Simulation summary

We ran DFT (PBEsol) on a neutral O interstitial in Nb2PtSi2 in C2/m (30-atom cell) (remark: doubtful: the average over energy may be far from the value at the Fermi level itself, and can even change the other way) and found that its density of states within about 0.4 eV of the Fermi level is 0.458 states/eV per atom. We ran DFT (LDA) on Li3Ti4O8 in C2/m, No. 12 and found that its density of states within about 0.4 eV of the Fermi level is 0.256 states/eV per atom. When CaFe2SiP in I4mm, No. 107 is calculated with revTPSS, the density of states within about 0.4 eV of the Fermi level is 0.755 states/eV per atom. We ran hybrid DFT (HSE06) on an aluminum atom occupying a gallium lattice site (5-fold site) in SrIn4Ga3 in P4/mmm, No. 123 (1 in 12) and found that its density of states within about 0.4 eV of the Fermi level is 0.296 states/eV per atom. When Hf substituting for Y in MgY2Sn9 in P4/mmm (1 in 4) is calculated with hybrid DFT (HSE06), the density of states within about 0.4 eV of the Fermi level is 0.403 states/eV per atom. We ran DFT (r2SCAN) on ScNi6Ge4 in P-6m2, No. 187 and found that its density of states within about 0.4 eV of the Fermi level is 0.488 states/eV per atom. We ran hybrid DFT (HSE06) on NbMo3WAl in Cm, No. 8 and found that its density of states within about 0.4 eV of the Fermi level is 0.503 states/eV per atom and its energy of mixing from Mo4WAl and Nb4WAl in the C2/m structure is -5.063 meV/atom. We ran DFT (r2SCAN) on Ge substituting for Si in MgNiSi in I4/mmm (1 in 10) and found that its density of states within about 0.4 eV of the Fermi level is 0.494 states/eV per atom. When a rhodium atom occupying a molybdenum lattice site (6-fold site) in Mo3B2 in P4/mbm, No. 127 (1 in 18) is calculated with DFT (r2SCAN), the density of states within about 0.4 eV of the Fermi level is 0.482 states/eV per atom. When a bismuth atom occupying an antimony lattice site in Ca5Sb3 in P6_3/mcm, No. 193 (1 in 12) is calculated with r2SCAN+SOC, the density of states within about 0.4 eV of the Fermi level is 0.264 states/eV per atom. We ran r2SCAN+SOC on Bi2AsTe in R-3m, No. 166 and found that its density of states within about 0.4 eV of the Fermi level is 0.475 states/eV per atom. We ran BEEF-vdW on a neutral indium-on-antimony antisite defect (site 2 of 4) in Au4In3SnSb4 in Cm, No. 8 (36-atom cell) and found that its density of states within about 0.4 eV of the Fermi level is 0.389 states/eV per atom. When Fe substituting for Cu in Ir2PtCuAl8 in P422 (1 in 4) is calculated with GAM, the density of states within about 0.4 eV of the Fermi level is 0.442 states/eV per atom. When ZrTa2Al4 in I4/mmm is calculated with BLYP, the density of states within about 0.4 eV of the Fermi level is 0.437 states/eV per atom. When a neutral gallium monovacancy in ScAgGa in P31m, No. 157 (27-atom cell) is calculated with DFT (r2SCAN), the density of states within about 0.4 eV of the Fermi level is 0.530 states/eV per atom. When a ruthenium atom occupying an iron lattice site in Sr3TiFe2O9 in P-3m1, No. 164 (1 in 6) is calculated with DFT (PBEsol), the density of states within about 0.4 eV of the Fermi level is 0.301 states/eV per atom, the spin polarisation near the Fermi level is -4.61 %, the net spin moment of the cell is 18.37 μB and the largest spin moment on one atom is 2.833 μB. We ran DFT (r2SCAN) on a neutral Ti-on-Ir antisite in ScTiIrNi in F-43m (32-atom cell) and found that its density of states within about 0.4 eV of the Fermi level is 0.787 states/eV per atom, its spin polarisation near the Fermi level is 4.35 %, its net spin moment of the cell is 6.325 μB and its largest spin moment on one atom is 1.548 μB. We ran DFT (r2SCAN) on monoclinic CoGe and found that its density of states within about 0.4 eV of the Fermi level is 0.604 states/eV per atom. When ZrTeS2 in Pm, No. 6 is calculated with DFT (LDA), the density of states within about 0.4 eV of the Fermi level is 0.169 states/eV per atom and the energy of mixing from ZrS3 and ZrTe3 in the P21/m structure is 78.61 meV/atom. We ran DFT (r2SCAN) on a boron atom occupying a nitrogen lattice site (site 2 of 2) in Ti7C3N4 in R-3m, No. 166 (8.33% B) and found that its density of states within about 0.4 eV of the Fermi level is 0.297 states/eV per atom. We ran DFT (r2SCAN) on a hafnium atom occupying a scandium lattice site (site 1 of 3) in MgSc3Pt2 in Pmc2_1, No. 26 (1 in 12) and found that its density of states within about 0.4 eV of the Fermi level is 0.744 states/eV per atom. We ran DFT (LDA) on a neutral chromium monovacancy (next to 8 V) in V3Cr5 in P4/mmm, No. 123 (32-atom cell) and found that its density of states within about 0.4 eV of the Fermi level is 0.805 states/eV per atom. When a platinum atom occupying a gold lattice site (next to 12 Pd) in Pd8Au3 in C2/m, No. 12 (1 in 9) is calculated with DFT (PBEsol), the density of states within about 0.4 eV of the Fermi level is 1.455 states/eV per atom. We ran DFT (PBEsol) on CoNiGe in Pmc2_1, No. 26 and found that its density of states within about 0.4 eV of the Fermi level is 0.841 states/eV per atom. We ran DFT (r2SCAN) on Hg substituting for Al (4-fold site) in ScNiAl4 in P21/m (1 in 16) and found that its density of states within about 0.4 eV of the Fermi level is 0.316 states/eV per atom. We ran HSE12 on a neutral tin interstitial in Au3Ag7Sn in P3m1, No. 156 (33-atom cell) and found that its density of states within about 0.4 eV of the Fermi level is 0.235 states/eV per atom. When a neutral Mg-on-Ge antisite in MgRu2Ge2 in P4/mbm (30-atom cell) is calculated with DFT (r2SCAN), the density of states within about 0.4 eV of the Fermi level is 0.380 states/eV per atom. When a zinc atom occupying a cobalt lattice site in MgIrCoAl in F-43m, No. 216 (1 in 8) is calculated with DFT (PBEsol), the density of states within about 0.4 eV of the Fermi level is 0.588 states/eV per atom, the spin polarisation near the Fermi level is -6.30 %, the net spin moment of the cell is 0.450 μB and the largest spin moment on one atom is 0.466 μB. We ran DFT (r2SCAN) on a neutral iridium-on-nickel antisite defect (next to 2 Ir, 6 Ni and 4 Rh) in IrRh2Ni5 in I4/mmm, No. 139 (32-atom cell) and found that its density of states within about 0.4 eV of the Fermi level is 1.165 states/eV per atom, its spin polarisation near the Fermi level is -39.39 %, its net spin moment of the cell is 23.71 μB and its largest spin moment on one atom is 0.992 μB. We ran vdW-DF-cx on Y3CoAl3Si2 in P31m, No. 157 and found that its density of states within about 0.4 eV of the Fermi level is 0.359 states/eV per atom. We ran SCAN+rVV10 on a neutral Te vacancy (site 4 of 7) in HfZr3SeTe7 in Pm (24-atom cell) and found that its density of states within about 0.4 eV of the Fermi level is 0.400 states/eV per atom. When HfN in P6_3/mmc, No. 194 is calculated with DFT (r2SCAN), the density of states within about 0.4 eV of the Fermi level is 0.225 states/eV per atom.